Relaxed structures from a DFT study of La at the coincidence interface of Cu(111) with Ru(0001)

They can include metastable forms and reference structures, such as a clean host or a free molecule. Learned potentials proposed many of the starting structures, and made any amorphous part.

A periodic cell (Cu90LaRu48), relaxed in r2SCAN with the first 25 atoms held:
139
Lattice="8.8487 2.1895 0 -6.3205 6.5684 0 0 0 23.3596" pbc="T T T"
Ru 1.865 1.82 19.224
Ru -0.64 2.51 19.224
Ru 6.286 2.876 19.211
Ru 3.736 3.631 19.201
Ru 1.248 4.398 19.211
Ru -1.245 5.075 19.206
Ru 5.706 5.415 19.201
Ru -3.764 5.81 19.211
Ru 3.176 6.228 19.201
Ru -6.305 6.564 19.224
Ru 0.625 6.946 19.206
Ru -1.931 7.631 19.206
Cu 0.414 1.442 21.442
Cu 3.009 1.428 21.478
Cu 5.542 1.465 21.459
Cu 1.751 3.516 21.503
Cu -0.872 3.696 21.478
Cu 6.797 3.752 21.503
Cu 0.398 5.747 21.459
Cu -4.779 5.815 21.503
Cu -2.171 5.871 21.459
Cu 1.633 7.959 21.478
Cu 4.341 3.645 21.597
Cu -3.459 3.742 21.597
Cu 2.886 5.696 21.597
Cu 1.691 0.738 0.157
Cu -2.114 2.929 0.209
Cu 0.398 2.898 0.16
Cu 2.97 2.898 0.197
Cu 5.537 2.899 0.208
Cu 8.025 2.894 0.158
Cu -3.389 5.146 0.216
Cu -0.873 5.105 0.181
Cu 1.645 5.053 0.22
Cu -2.084 7.304 0.178
Cu 0.427 7.256 0.175
Cu 2.934 7.267 0.203
Cu 4.209 5.098 0.255
Cu -0.84 2.173 2.23
Cu 1.686 2.183 2.223
Cu 4.246 2.192 2.227
Cu 6.771 2.168 2.231
Cu 2.945 4.348 2.247
Cu 0.402 4.356 2.248
Cu 1.689 6.543 2.24
Cu -5.878 6.56 2.218
Cu -3.354 6.58 2.234
Cu -0.833 6.558 2.237
Cu -2.111 4.376 2.257
Cu 5.479 4.374 2.251
Cu 4.221 6.565 2.259
Cu 3.001 1.479 4.244
Cu 0.437 1.456 4.27
Cu 5.511 1.456 4.286
Cu -3.363 3.65 4.32
Cu -0.841 3.636 4.311
Cu 1.682 3.627 4.297
Cu 4.226 3.644 4.306
Cu 6.732 3.658 4.256
Cu -4.604 5.839 4.273
Cu -2.088 5.837 4.302
Cu 0.432 5.824 4.295
Cu 2.961 5.791 4.256
Cu 1.712 8.017 4.263
Cu 1.783 0.769 6.247
Cu 2.987 7.221 6.235
Cu 5.486 2.922 6.344
Cu 7.974 2.951 6.254
Cu -0.819 5.101 6.35
Cu 1.699 5.071 6.333
Cu -2.052 7.311 6.333
Cu 0.477 7.31 6.339
Cu -2.105 2.921 6.371
Cu 0.43 2.891 6.382
Cu 2.966 2.933 6.351
Cu -3.354 5.118 6.38
Cu 4.235 5.093 6.373
Cu 4.158 2.23 8.406
Cu 6.611 2.175 8.43
Cu -2.056 4.398 8.432
Cu 0.424 4.367 8.435
Cu 1.705 6.424 8.361
Cu -3.134 6.587 8.434
Cu -0.732 6.568 8.376
Cu -0.911 2.294 8.478
Cu 1.741 2.368 8.467
Cu 5.505 4.315 8.457
Cu 3.013 4.432 8.472
Cu 4.395 6.43 8.482
La -5.832 6.535 8.58
Cu 5.3 1.488 10.443
Cu 0.559 5.959 10.438
Cu 2.868 1.399 10.5
Cu -0.671 3.7 10.55
Cu -1.876 5.766 10.453
Cu -3.244 3.589 10.593
Cu 1.76 3.734 10.579
Cu 4.16 3.67 10.575
Cu 6.707 3.702 10.55
Cu 3.025 5.997 10.585
Cu 0.402 1.568 10.739
Cu -4.283 5.727 10.721
Cu 1.422 8.155 10.719
Ru 1.463 0.376 12.836
Ru 3.396 2.192 12.831
Ru 7.809 3.242 12.842
Ru -1.712 3.623 12.838
Ru 5.291 4.001 12.835
Ru 2.738 4.699 12.835
Ru 0.18 5.412 12.833
Ru -2.351 6.213 12.845
Ru 0.834 2.905 12.867
Ru 4.61 6.532 12.872
Ru 2.12 7.231 12.866
Ru -0.393 7.997 12.857
Ru -1.281 5.086 14.925
Ru 0.631 6.902 14.935
Ru -1.902 7.648 14.929
Ru 1.896 1.808 14.954
Ru -0.642 2.532 14.961
Ru 6.313 2.897 14.95
Ru 3.789 3.633 14.966
Ru 1.261 4.36 14.951
Ru 5.677 5.445 14.967
Ru -3.801 5.814 14.954
Ru 3.163 6.172 14.991
Ru 2.526 8.73 14.96
Ru 3.364 2.166 17.105
Ru 0.834 2.902 17.105
Ru 7.786 3.258 17.105
Ru -1.688 3.628 17.105
Ru 5.257 3.983 17.123
Ru 2.727 4.729 17.122
Ru 0.198 5.457 17.083
Ru -2.316 6.185 17.084
Ru 4.641 6.549 17.126
Ru -4.844 6.913 17.108
Ru 2.098 7.28 17.107
Ru -0.43 7.999 17.084

A periodic cell (Cu90LaRu48), relaxed in r2SCAN with the first 25 atoms held:
139
Lattice="8.8487 2.1895 0 -6.3205 6.5684 0 0 0 23.3596" pbc="T T T"
Ru 1.865 1.82 19.224
Ru -0.64 2.51 19.224
Ru 6.286 2.876 19.211
Ru 3.736 3.631 19.201
Ru 1.248 4.398 19.211
Ru -1.245 5.075 19.206
Ru 5.706 5.415 19.201
Ru -3.764 5.81 19.211
Ru 3.176 6.228 19.201
Ru -6.305 6.564 19.224
Ru 0.625 6.946 19.206
Ru -1.931 7.631 19.206
Cu 0.414 1.442 21.442
Cu 3.009 1.428 21.478
Cu 5.542 1.465 21.459
Cu 1.751 3.516 21.503
Cu -0.872 3.696 21.478
Cu 6.797 3.752 21.503
Cu 0.398 5.747 21.459
Cu -4.779 5.815 21.503
Cu -2.171 5.871 21.459
Cu 1.633 7.959 21.478
Cu 4.341 3.645 21.597
Cu -3.459 3.742 21.597
Cu 2.886 5.696 21.597
Cu 1.697 0.749 0.152
Cu -2.102 2.934 0.206
Cu 0.409 2.905 0.16
Cu 2.982 2.909 0.205
Cu 5.545 2.904 0.222
Cu 8.035 2.898 0.164
Cu -0.858 5.114 0.174
Cu 1.663 5.061 0.22
Cu -3.371 5.158 0.207
Cu -2.071 7.316 0.177
Cu 0.441 7.264 0.177
Cu 2.949 7.27 0.199
Cu 4.229 5.1 0.266
Cu -0.819 2.178 2.232
Cu 1.705 2.201 2.226
Cu 6.793 2.176 2.25
Cu -2.082 4.388 2.241
Cu 0.429 4.371 2.233
Cu -5.857 6.56 2.218
Cu -3.347 6.606 2.222
Cu -0.81 6.576 2.229
Cu 1.723 6.559 2.242
Cu 4.266 6.586 2.247
Cu 4.256 2.201 2.253
Cu 2.979 4.374 2.263
Cu 5.52 4.374 2.274
Cu -2.087 5.876 4.241
Cu 0.468 1.433 4.253
Cu 2.99 1.492 4.292
Cu 5.532 1.471 4.3
Cu -0.799 3.646 4.277
Cu 6.801 3.642 4.317
Cu -3.301 3.655 4.313
Cu 1.73 3.66 4.279
Cu 4.269 3.66 4.322
Cu -4.575 5.857 4.295
Cu 0.471 5.853 4.267
Cu 3.048 5.867 4.256
Cu 1.746 8.025 4.303
Cu -0.842 5.163 6.234
Cu 1.829 5.177 6.234
Cu 0.482 2.861 6.264
Cu -3.306 5.125 6.345
Cu -2.066 7.344 6.325
Cu 1.766 0.743 6.353
Cu -2.01 2.921 6.382
Cu 5.549 2.93 6.368
Cu 8.085 2.906 6.375
Cu 2.989 2.966 6.374
Cu 4.318 5.13 6.369
Cu 0.5 7.301 6.362
Cu 3.05 7.327 6.36
Cu 6.793 2.201 8.438
Cu 4.252 2.282 8.411
Cu -2.163 4.332 8.418
Cu -3.26 6.513 8.428
Cu -0.871 6.752 8.375
Cu -0.784 2.062 8.491
Cu 1.875 2.095 8.464
Cu 5.607 4.373 8.459
Cu 3.195 4.456 8.46
Cu -5.726 6.636 8.456
Cu 4.279 6.595 8.463
Cu 1.862 6.804 8.462
La 0.534 4.471 8.563
Cu 5.442 1.582 10.428
Cu 3.058 1.264 10.529
Cu -1.83 5.727 10.452
Cu 1.827 8.274 10.534
Cu 0.59 1.483 10.581
Cu -3.222 3.638 10.589
Cu 4.259 3.689 10.556
Cu 6.746 3.688 10.56
Cu -4.483 5.76 10.562
Cu 3.031 5.899 10.584
Cu -0.677 3.517 10.733
Cu 1.941 3.525 10.709
Cu 0.597 6.298 10.658
Ru 3.38 2.191 12.838
Ru 7.814 3.253 12.82
Ru 5.288 3.993 12.842
Ru -2.363 6.211 12.844
Ru 4.596 6.547 12.836
Ru -4.863 6.917 12.817
Ru 2.097 7.234 12.83
Ru 0.811 2.878 12.857
Ru -1.753 3.637 12.903
Ru 2.732 4.697 12.854
Ru 0.157 5.381 12.855
Ru -0.403 7.993 12.852
Ru 1.888 1.797 14.949
Ru 6.311 2.889 14.939
Ru 0.626 6.902 14.93
Ru -1.907 7.644 14.926
Ru 2.521 8.726 14.944
Ru -0.652 2.523 14.97
Ru 3.782 3.633 14.965
Ru 1.257 4.351 14.957
Ru -1.287 5.087 14.954
Ru 5.662 5.443 14.978
Ru -3.808 5.813 14.953
Ru 3.15 6.178 14.976
Ru 3.361 2.166 17.103
Ru 0.831 2.901 17.105
Ru 7.783 3.253 17.106
Ru -1.692 3.626 17.107
Ru 5.254 3.98 17.123
Ru 2.726 4.729 17.122
Ru 0.197 5.459 17.085
Ru -2.321 6.186 17.087
Ru 4.633 6.548 17.124
Ru -4.851 6.912 17.106
Ru 2.095 7.279 17.105
Ru -0.434 7.998 17.085

A periodic cell (Cu90LaRu48), relaxed in r2SCAN with the first 25 atoms held:
139
Lattice="8.8487 2.1895 0 -6.3205 6.5684 0 0 0 23.3596" pbc="T T T"
Ru 1.865 1.82 19.224
Ru -0.64 2.51 19.224
Ru 6.286 2.876 19.211
Ru 3.736 3.631 19.201
Ru 1.248 4.398 19.211
Ru -1.245 5.075 19.206
Ru 5.706 5.415 19.201
Ru -3.764 5.81 19.211
Ru 3.176 6.228 19.201
Ru -6.305 6.564 19.224
Ru 0.625 6.946 19.206
Ru -1.931 7.631 19.206
Cu 0.414 1.442 21.442
Cu 3.009 1.428 21.478
Cu 5.542 1.465 21.459
Cu 1.751 3.516 21.503
Cu -0.872 3.696 21.478
Cu 6.797 3.752 21.503
Cu 0.398 5.747 21.459
Cu -4.779 5.815 21.503
Cu -2.171 5.871 21.459
Cu 1.633 7.959 21.478
Cu 4.341 3.645 21.597
Cu -3.459 3.742 21.597
Cu 2.886 5.696 21.597
Cu 1.69 0.741 0.152
Cu -2.122 2.923 0.208
Cu 0.39 2.898 0.152
Cu 2.968 2.905 0.209
Cu 5.529 2.894 0.218
Cu 8.021 2.884 0.152
Cu -3.394 5.146 0.218
Cu -0.879 5.101 0.174
Cu 1.644 5.05 0.218
Cu -2.088 7.306 0.175
Cu 0.425 7.252 0.175
Cu 2.934 7.264 0.209
Cu 4.209 5.094 0.271
Cu -0.85 2.147 2.214
Cu 1.665 2.194 2.214
Cu 4.224 2.187 2.244
Cu 6.766 2.155 2.235
Cu -2.123 4.365 2.244
Cu 0.393 4.354 2.236
Cu 1.693 6.538 2.244
Cu -5.871 6.561 2.214
Cu -3.365 6.582 2.235
Cu -0.842 6.553 2.223
Cu 2.94 4.364 2.278
Cu 5.482 4.356 2.277
Cu 4.218 6.562 2.278
Cu 2.917 1.487 4.243
Cu -0.854 3.58 4.245
Cu 1.748 8.027 4.244
Cu 0.428 1.445 4.287
Cu 5.485 1.449 4.267
Cu -3.365 3.624 4.327
Cu 4.21 3.639 4.327
Cu 6.744 3.609 4.308
Cu 1.67 3.65 4.309
Cu -4.605 5.834 4.308
Cu -2.104 5.822 4.267
Cu 0.43 5.822 4.268
Cu 2.963 5.83 4.328
Cu -0.832 5 6.225
Cu -2.179 7.332 6.222
Cu 0.516 7.334 6.223
Cu 1.682 0.731 6.352
Cu -2.107 2.857 6.371
Cu 0.426 2.887 6.354
Cu 2.922 2.941 6.369
Cu 5.47 2.88 6.38
Cu 8.036 2.911 6.354
Cu -3.328 5.092 6.378
Cu 1.681 5.125 6.38
Cu 4.224 5.095 6.391
Cu 3.009 7.3 6.371
Cu 6.8 2.354 8.428
Cu 0.558 4.242 8.427
Cu -3.531 6.51 8.422
Cu 1.69 2.12 8.469
Cu -0.778 2.202 8.47
Cu 4.074 2.307 8.45
Cu -2.128 4.175 8.451
Cu 5.429 4.318 8.471
Cu 2.946 4.445 8.471
Cu 4.3 6.53 8.47
Cu -5.933 6.589 8.47
La -0.83 6.562 8.502
Cu 1.883 6.623 8.454
Cu 2.93 1.282 10.528
Cu -0.672 3.691 10.535
Cu -4.695 5.783 10.549
Cu 1.572 8.133 10.534
Cu 0.434 1.446 10.601
Cu 5.349 1.709 10.591
Cu -3.352 3.535 10.583
Cu 1.768 3.59 10.551
Cu 4.118 3.689 10.582
Cu 6.754 3.737 10.552
Cu -2.226 5.582 10.594
Cu 0.714 5.834 10.6
Cu 3.046 5.895 10.586
Ru 1.472 0.365 12.82
Ru 3.399 2.191 12.83
Ru 0.818 2.882 12.82
Ru 7.816 3.245 12.819
Ru -1.723 3.636 12.83
Ru 5.295 3.996 12.831
Ru 2.729 4.692 12.832
Ru 4.611 6.563 12.833
Ru 2.109 7.234 12.831
Ru 0.165 5.406 12.896
Ru -2.339 6.233 12.899
Ru -0.369 7.985 12.895
Ru 1.894 1.81 14.946
Ru -0.644 2.53 14.945
Ru 6.32 2.904 14.946
Ru 1.264 4.349 14.95
Ru 2.529 8.73 14.948
Ru 3.788 3.636 14.964
Ru -1.285 5.079 14.958
Ru 5.675 5.447 14.963
Ru -3.806 5.816 14.951
Ru 3.162 6.176 14.966
Ru 0.641 6.901 14.958
Ru -1.899 7.658 14.956
Ru 3.362 2.17 17.105
Ru 0.832 2.902 17.103
Ru 7.788 3.258 17.103
Ru -1.69 3.624 17.103
Ru 5.257 3.984 17.121
Ru 2.729 4.732 17.121
Ru 0.201 5.456 17.087
Ru -2.318 6.185 17.089
Ru 4.639 6.547 17.122
Ru -4.845 6.915 17.105
Ru 2.104 7.281 17.104
Ru -0.428 8.002 17.088

A slab (Cu91LaRu48), relaxed in r2SCAN with the first 25 atoms held:
140
Lattice="8.8487 2.1895 0 -6.3205 6.5684 0 0 0 34.05" pbc="T T F"
Ru 1.866 1.82 12.896
Ru -0.639 2.51 12.896
Ru 6.286 2.876 12.884
Ru 3.737 3.631 12.874
Ru 1.248 4.398 12.884
Ru -1.245 5.075 12.879
Ru 5.706 5.415 12.874
Ru -3.764 5.81 12.884
Ru 3.176 6.228 12.874
Ru -6.305 6.564 12.896
Ru 0.625 6.947 12.879
Ru -1.93 7.631 12.879
Cu 0.414 1.442 15.114
Cu 5.542 1.466 15.132
Cu 0.399 5.747 15.132
Cu -2.17 5.871 15.132
Cu 3.009 1.429 15.15
Cu 1.751 3.516 15.176
Cu -0.872 3.696 15.15
Cu 6.798 3.752 15.176
Cu -4.779 5.815 15.176
Cu 1.633 7.959 15.15
Cu 4.342 3.646 15.269
Cu -3.458 3.742 15.269
Cu 2.887 5.697 15.269
La -1.916 7.647 4.237
Ru 3.319 2.212 6.47
Ru 0.828 2.91 6.501
Ru 7.793 3.259 6.502
Ru -1.705 3.623 6.502
Ru 5.255 3.996 6.503
Ru 2.719 4.727 6.504
Ru 0.199 5.454 6.496
Ru -2.344 6.133 6.467
Ru 4.628 6.542 6.504
Ru -4.857 6.917 6.502
Ru 2.103 7.287 6.502
Ru -0.38 8.023 6.469
Ru 1.884 1.801 8.625
Ru -0.643 2.535 8.609
Ru 6.304 2.906 8.619
Ru 3.787 3.633 8.619
Ru 1.26 4.356 8.607
Ru -1.269 5.091 8.611
Ru 5.679 5.46 8.606
Ru -3.806 5.825 8.618
Ru 3.152 6.186 8.601
Ru 0.621 6.91 8.611
Ru -1.908 7.646 8.614
Ru 2.512 8.739 8.614
Ru 3.361 2.17 10.774
Ru 0.83 2.907 10.779
Ru 7.787 3.264 10.779
Ru -1.69 3.627 10.773
Ru 5.254 3.989 10.786
Ru 2.727 4.737 10.786
Ru 0.201 5.462 10.751
Ru -2.318 6.184 10.753
Ru 4.633 6.548 10.786
Ru -4.848 6.915 10.777
Ru 2.102 7.282 10.774
Ru -0.432 8.005 10.753
Cu 1.682 0.73 17.213
Cu 0.394 2.89 17.213
Cu 8.016 2.883 17.212
Cu -0.877 5.096 17.229
Cu 0.42 7.249 17.229
Cu -2.093 7.296 17.229
Cu -2.121 2.917 17.257
Cu 2.962 2.894 17.257
Cu 5.522 2.888 17.269
Cu 1.644 5.048 17.27
Cu -3.395 5.136 17.271
Cu 4.206 5.087 17.314
Cu 2.93 7.26 17.257
Cu -0.854 2.155 19.298
Cu 1.67 2.171 19.299
Cu 4.214 2.169 19.314
Cu 6.751 2.15 19.309
Cu 0.393 4.345 19.308
Cu 5.476 4.348 19.332
Cu -2.125 4.358 19.315
Cu 2.933 4.35 19.332
Cu -5.899 6.545 19.298
Cu -0.852 6.543 19.303
Cu 1.677 6.533 19.314
Cu -3.377 6.565 19.309
Cu 4.206 6.551 19.332
Cu 0.409 1.428 21.368
Cu 2.937 1.435 21.374
Cu 5.469 1.427 21.374
Cu -3.383 3.617 21.386
Cu -0.86 3.613 21.373
Cu 1.667 3.617 21.377
Cu 4.201 3.618 21.385
Cu 6.733 3.612 21.377
Cu -4.644 5.812 21.378
Cu -2.12 5.81 21.374
Cu 0.407 5.805 21.374
Cu 2.938 5.807 21.386
Cu 1.68 7.994 21.374
Cu 1.671 0.699 23.438
Cu -2.122 2.885 23.442
Cu 0.405 2.885 23.438
Cu 2.933 2.888 23.442
Cu 5.464 2.886 23.441
Cu 7.993 2.885 23.438
Cu -3.385 5.077 23.442
Cu -0.859 5.075 23.437
Cu 1.669 5.076 23.442
Cu 4.198 5.076 23.447
Cu -2.122 7.267 23.438
Cu 0.407 7.265 23.437
Cu 2.936 7.266 23.442
Cu -0.86 2.148 25.497
Cu 1.667 2.149 25.497
Cu 4.196 2.149 25.497
Cu 6.725 2.149 25.496
Cu -2.124 4.338 25.497
Cu 0.403 4.338 25.496
Cu 2.931 4.339 25.5
Cu 5.46 4.338 25.5
Cu -5.916 6.529 25.497
Cu -3.389 6.529 25.497
Cu -0.86 6.528 25.495
Cu 1.668 6.528 25.497
Cu 4.197 6.529 25.5
Cu 0.404 1.416 27.539
Cu 2.932 1.417 27.538
Cu 5.46 1.416 27.537
Cu -3.388 3.606 27.54
Cu -0.861 3.606 27.538
Cu 1.667 3.606 27.539
Cu 4.196 3.606 27.54
Cu 6.724 3.605 27.539
Cu -4.652 5.796 27.539
Cu -2.124 5.795 27.538
Cu 0.404 5.795 27.538
Cu 2.932 5.795 27.54
Cu 1.668 7.985 27.538

A slab (Cu91LaRu48), relaxed in r2SCAN with the first 25 atoms held:
140
Lattice="8.8487 2.1895 0 -6.3205 6.5684 0 0 0 34.05" pbc="T T F"
Ru 1.866 1.82 12.896
Ru -0.639 2.51 12.896
Ru 6.286 2.876 12.884
Ru 3.737 3.631 12.874
Ru 1.248 4.398 12.884
Ru -1.245 5.075 12.879
Ru 5.706 5.415 12.874
Ru -3.764 5.81 12.884
Ru 3.176 6.228 12.874
Ru -6.305 6.564 12.896
Ru 0.625 6.947 12.879
Ru -1.93 7.631 12.879
Cu 0.414 1.442 15.114
Cu 5.542 1.466 15.132
Cu 0.399 5.747 15.132
Cu -2.17 5.871 15.132
Cu 3.009 1.429 15.15
Cu 1.751 3.516 15.176
Cu -0.872 3.696 15.15
Cu 6.798 3.752 15.176
Cu -4.779 5.815 15.176
Cu 1.633 7.959 15.15
Cu 4.342 3.646 15.269
Cu -3.458 3.742 15.269
Cu 2.887 5.697 15.269
La 0.431 1.448 4.23
Ru 3.362 2.175 6.487
Ru 0.842 2.945 6.478
Ru 7.743 3.253 6.48
Ru -1.699 3.629 6.488
Ru 5.25 3.992 6.504
Ru 2.729 4.733 6.504
Ru 0.203 5.459 6.498
Ru -2.325 6.18 6.5
Ru 4.63 6.546 6.504
Ru -4.823 6.884 6.479
Ru 2.099 7.278 6.487
Ru -0.438 8.012 6.499
Ru 1.888 1.809 8.634
Ru -0.644 2.537 8.634
Ru 6.31 2.902 8.635
Ru 3.775 3.63 8.597
Ru 1.256 4.362 8.634
Ru -1.27 5.083 8.591
Ru 5.682 5.449 8.597
Ru -3.802 5.819 8.635
Ru 3.154 6.192 8.596
Ru 0.626 6.922 8.59
Ru -1.914 7.646 8.592
Ru 2.519 8.738 8.633
Ru 0.199 5.465 10.749
Ru -2.315 6.185 10.748
Ru -0.434 8.002 10.749
Ru 3.362 2.171 10.777
Ru 0.832 2.905 10.781
Ru 7.787 3.263 10.781
Ru -1.692 3.631 10.777
Ru 5.252 3.992 10.783
Ru 2.732 4.735 10.781
Ru 4.635 6.546 10.782
Ru -4.849 6.917 10.781
Ru 2.099 7.282 10.777
Cu 1.682 0.729 17.213
Cu 0.393 2.89 17.213
Cu 8.016 2.883 17.213
Cu -0.877 5.096 17.229
Cu 0.42 7.249 17.229
Cu -2.094 7.296 17.229
Cu -2.121 2.916 17.258
Cu 2.962 2.894 17.258
Cu 5.521 2.888 17.27
Cu 1.644 5.047 17.27
Cu -3.395 5.136 17.271
Cu 4.206 5.087 17.315
Cu 2.929 7.26 17.258
Cu 6.75 2.15 19.31
Cu -0.855 2.154 19.299
Cu 1.67 2.17 19.299
Cu 4.213 2.168 19.315
Cu 0.392 4.344 19.309
Cu 2.933 4.35 19.332
Cu 5.475 4.348 19.333
Cu -2.125 4.358 19.315
Cu -5.899 6.544 19.299
Cu -0.852 6.542 19.304
Cu 1.676 6.532 19.315
Cu -3.377 6.564 19.31
Cu 4.205 6.55 19.333
Cu 0.409 1.427 21.369
Cu 2.936 1.434 21.375
Cu 5.468 1.427 21.375
Cu -3.383 3.617 21.387
Cu -0.861 3.612 21.375
Cu 1.666 3.616 21.378
Cu 4.201 3.617 21.387
Cu 6.733 3.611 21.379
Cu -4.644 5.812 21.379
Cu -2.12 5.809 21.375
Cu 0.406 5.804 21.375
Cu 2.937 5.806 21.387
Cu 1.679 7.993 21.375
Cu 1.67 0.698 23.44
Cu -2.122 2.884 23.444
Cu 0.404 2.884 23.44
Cu 2.932 2.887 23.444
Cu 5.463 2.885 23.443
Cu 7.992 2.884 23.44
Cu -3.386 5.076 23.443
Cu -0.859 5.074 23.439
Cu 1.668 5.075 23.443
Cu 4.198 5.075 23.448
Cu -2.122 7.266 23.439
Cu 0.407 7.264 23.439
Cu 2.935 7.266 23.444
Cu -0.861 2.147 25.499
Cu 1.666 2.148 25.499
Cu 4.195 2.148 25.499
Cu 6.724 2.148 25.498
Cu -2.125 4.337 25.499
Cu 0.402 4.337 25.498
Cu 2.93 4.338 25.502
Cu 5.459 4.337 25.502
Cu -5.917 6.528 25.499
Cu -3.389 6.528 25.498
Cu -0.861 6.527 25.496
Cu 1.667 6.527 25.499
Cu 4.196 6.527 25.502
Cu 0.403 1.415 27.541
Cu 2.931 1.416 27.54
Cu 5.46 1.415 27.54
Cu -3.389 3.605 27.543
Cu -0.861 3.605 27.541
Cu 1.667 3.605 27.542
Cu 4.195 3.605 27.543
Cu 6.724 3.604 27.542
Cu -4.653 5.795 27.542
Cu -2.125 5.794 27.54
Cu 0.403 5.794 27.54
Cu 2.931 5.795 27.543
Cu 1.667 7.984 27.541

A slab (Cu90LaRu48), relaxed in r2SCAN with the first 25 atoms held:
139
Lattice="8.8487 2.1895 0 -6.3205 6.5684 0 0 0 34.05" pbc="T T F"
Ru 1.866 1.82 12.896
Ru -0.639 2.51 12.896
Ru 6.286 2.876 12.884
Ru 3.737 3.631 12.874
Ru 1.248 4.398 12.884
Ru -1.245 5.075 12.879
Ru 5.706 5.415 12.874
Ru -3.764 5.81 12.884
Ru 3.176 6.228 12.874
Ru -6.305 6.564 12.896
Ru 0.625 6.947 12.879
Ru -1.93 7.631 12.879
Cu 0.414 1.442 15.114
Cu 5.542 1.466 15.132
Cu 0.399 5.747 15.132
Cu -2.17 5.871 15.132
Cu 3.009 1.429 15.15
Cu 1.751 3.516 15.176
Cu -0.872 3.696 15.15
Cu 6.798 3.752 15.176
Cu -4.779 5.815 15.176
Cu 1.633 7.959 15.15
Cu 4.342 3.646 15.269
Cu -3.458 3.742 15.269
Cu 2.887 5.697 15.269
Ru 3.357 2.173 6.509
Ru 0.828 2.901 6.51
Ru 7.785 3.263 6.51
Ru -1.699 3.627 6.51
Ru 5.254 3.995 6.512
Ru 2.727 4.726 6.512
Ru 0.199 5.455 6.507
Ru -2.33 6.186 6.506
Ru 4.625 6.55 6.512
Ru -4.856 6.918 6.51
Ru 2.099 7.281 6.509
Ru -0.433 8.009 6.507
Ru 1.885 1.807 8.613
Ru -0.643 2.535 8.614
Ru 6.309 2.903 8.608
Ru 3.78 3.633 8.606
Ru 1.256 4.361 8.608
Ru -1.274 5.088 8.601
Ru 5.677 5.453 8.606
Ru -3.803 5.819 8.607
Ru 3.152 6.186 8.605
Ru 0.624 6.917 8.6
Ru -1.908 7.646 8.6
Ru 2.519 8.741 8.613
Ru 3.361 2.171 10.775
Ru 0.833 2.907 10.781
Ru 7.785 3.262 10.781
Ru -1.691 3.63 10.776
Ru 5.255 3.99 10.789
Ru 2.728 4.734 10.787
Ru 0.201 5.462 10.754
Ru -2.318 6.185 10.754
Ru 4.636 6.55 10.788
Ru -4.847 6.915 10.78
Ru 2.1 7.283 10.776
Ru -0.432 8.005 10.753
Cu 1.682 0.728 17.214
Cu 0.392 2.888 17.214
Cu 8.015 2.882 17.212
Cu -0.878 5.095 17.23
Cu 0.419 7.248 17.23
Cu -2.094 7.295 17.23
Cu -2.122 2.917 17.259
Cu 2.961 2.893 17.256
Cu 5.52 2.887 17.27
Cu 1.643 5.047 17.268
Cu -3.396 5.135 17.272
Cu 4.206 5.086 17.313
Cu 2.929 7.26 17.258
Cu 6.749 2.148 19.309
Cu -0.856 2.153 19.299
Cu 1.671 2.169 19.297
Cu 4.212 2.168 19.315
Cu 0.393 4.343 19.309
Cu 2.932 4.349 19.331
Cu 5.475 4.348 19.331
Cu -2.124 4.358 19.319
Cu -5.899 6.543 19.299
Cu -0.854 6.54 19.307
Cu 1.674 6.53 19.314
Cu 4.204 6.547 19.332
Cu -3.377 6.561 19.314
Cu 0.411 1.424 21.366
Cu 2.937 1.429 21.377
Cu 5.464 1.424 21.375
Cu -3.383 3.616 21.388
Cu -0.859 3.612 21.375
Cu 1.668 3.612 21.377
Cu 4.2 3.616 21.384
Cu 6.73 3.611 21.375
Cu -4.643 5.807 21.38
Cu -2.121 5.806 21.391
Cu 0.404 5.801 21.376
Cu 2.935 5.803 21.385
Cu 1.678 7.989 21.371
Cu 1.675 0.689 23.44
Cu -2.122 2.888 23.444
Cu 0.403 2.88 23.434
Cu 2.934 2.882 23.442
Cu 5.463 2.879 23.437
Cu 7.991 2.881 23.422
Cu 1.667 5.069 23.441
Cu 4.196 5.073 23.446
Cu 0.399 7.257 23.438
Cu 2.935 7.262 23.438
Cu -3.383 5.073 23.462
Cu -0.862 5.073 23.457
Cu -2.124 7.258 23.458
Cu -0.863 2.136 25.482
Cu 1.655 2.148 25.483
Cu 4.194 2.143 25.496
Cu 6.732 2.147 25.482
Cu 0.4 4.335 25.495
Cu 2.93 4.334 25.51
Cu 5.462 4.322 25.485
Cu -5.924 6.53 25.483
Cu -0.877 6.515 25.548
Cu 1.676 6.531 25.482
Cu 4.198 6.525 25.499
Cu -2.126 4.352 25.552
Cu -3.374 6.516 25.551
Cu 0.416 1.383 27.548
Cu 2.896 1.467 27.523
Cu 5.474 1.479 27.523
Cu -0.811 3.551 27.522
Cu 6.739 3.627 27.55
Cu 5.425 5.731 27.525
Cu -4.723 5.77 27.524
Cu 0.467 5.791 27.521
Cu 1.633 7.98 27.548
Cu 1.657 3.62 27.562
Cu 4.18 3.583 27.563
Cu 2.95 5.788 27.564
La -2.126 5.787 28.749
